Computed values

Task: estimate the HSE06 on r2SCAN geometries result for the recoil ejection of Si from the surface of bare Si(100), with buckled dimers (p(2×2)) (kick along the outward normal to the Si atom, which has 3 Si-Si bonds to the surface and is outermost, 1.18 nm² cell at 0 K) (remark: the same calculation in r2SCAN missed its lab check on differences between elements' cohesive energies).
Answer: frozen-geometry removal energy E_rem of neutral Si 6.47 eV

Q: What does r2SCAN+rVV10 on r2SCAN geometries give for the recoil ejection of O from the surface of initially bare TiN(100), then modified (added O: 2.8 per nm²) (kick along the outward normal to the O atom, which has 1 O-Ti bond to the surface and is outermost, 0.71 nm² cell at 0 K) (remark: not checked against measurements)?
A: The frozen-geometry removal energy E_rem of neutral O is 7.17 eV.

Q: What does r2SCAN+rVV10 on r2SCAN geometries give for the recoil ejection of O from the surface of bare α-Al2O3(0001) (kick 25° from the outward normal at a random open azimuth to the O atom, which has 3 O-Al bonds to the surface and lies 0.14 Å below the highest atom, 1.37 nm² cell at 0 K) (remark: not checked against measurements)?
A: The frozen-geometry removal energy E_rem of neutral O is 9.49 eV.

Q: What does PBEsol on r2SCAN geometries give for the recoil ejection of S from the surface of monolayer of MoS2 (kick 25° from the outward normal at a random open azimuth to the S atom, which has 3 S-Mo bonds to the surface and is outermost, 1.40 nm² cell at 0 K) (remark: not checked against measurements)?
A: The frozen-geometry removal energy E_rem of neutral S is 6.65 eV.